{"formula": "tetragonal F6RaSr2(100) slab", "sg": "I4/mmm", "case": "8.4 Å film", "xc": "r²SCAN", "surface formation energy [J m⁻²]": 0.52}
{"formula": "LaFeCN", "sg": "P4/nmm", "case": "(100) surface, 3.6 Å film", "xc": "PET-OMat-S (machine-learned potential)", "surface formation energy [J m⁻²]": 1.38}
{"formula": "monoclinic Ir2Lu5(001) slab", "sg": "C2/c", "case": "3.5 Å film", "xc": "MACE-MPA-0 (machine-learned potential)", "surface formation energy [J m⁻²]": 1.09}
{"formula": "monoclinic Cu4Y3Zn2(110) slab", "sg": "C2/m", "case": "15.5 Å film", "xc": "HSE", "remark": "doubtful: it includes the strain energy of another functional's geometry", "surface formation energy [J m⁻²]": 1.17}
{"formula": "tetragonal BiSn4Te5(110) slab", "sg": "I4/m", "case": "7.0 Å film", "xc": "DFT-LDA", "remark": "doubtful: it includes the strain energy of another functional's geometry", "surface formation energy [J m⁻²]": 0.40}
{"formula": "monoclinic F6In2Zr(010) slab", "sg": "C2/m", "case": "15.5 Å film", "xc": "BEEF-vdW", "remark": "doubtful: it includes the strain energy of another functional's geometry", "surface formation energy [J m⁻²]": 0.16}
{"formula": "monoclinic AgBi2FO3(010) slab", "sg": "P21/m", "case": "8.9 Å film", "xc": "r2SCAN+D4", "surface formation energy [J m⁻²]": 0.54}
{"formula": "Sc8RuCu2", "sg": "C2/m", "case": "(110) surface, 13.4 Å film", "xc": "GGA-PBEsol", "surface formation energy [J m⁻²]": 1.58}
{"formula": "tetragonal As2Ga5PSb2(100) slab", "sg": "I-4m2", "case": "8.2 Å film", "xc": "GGA-PBEsol", "surface formation energy [J m⁻²]": 0.61}
{"formula": "CaBe2P2", "sg": "P-3m1", "case": "(10-11) surface, 8.7 Å film", "xc": "HSE", "surface formation energy [J m⁻²]": 0.50}
{"formula": "orthorhombic P3Tc(010) slab", "sg": "Pnma", "case": "6.1 Å film", "xc": "GGA-PBEsol", "surface formation energy [J m⁻²]": 1.72}
{"formula": "Ga2Al3P3Sb2", "sg": "Imm2", "case": "(010) surface, 10.1 Å film", "xc": "WC", "remark": "doubtful: it includes the strain energy of another functional's geometry", "surface formation energy [J m⁻²]": 0.86}
{"formula": "trigonal HfN4TiZr2(11-20) slab", "sg": "P3m1", "case": "6.2 Å film", "xc": "GGA-PBEsol", "surface formation energy [J m⁻²]": 2.71}
{"formula": "cubic Au2GaMn(110) slab", "sg": "Fm-3m", "case": "6.7 Å film", "xc": "GGA-PBEsol", "surface formation energy [J m⁻²]": 1.00}
{"formula": "orthorhombic Hg3SeTe4Zn2(010) slab", "sg": "Imm2", "case": "6.6 Å film", "xc": "r²SCAN", "surface formation energy [J m⁻²]": 0.24}
{"formula": "monoclinic Al2Ca3Ge4(010) slab", "sg": "C2/m", "case": "4.1 Å film", "xc": "PET-OMat-S (machine-learned potential)", "surface formation energy [J m⁻²]": 0.80}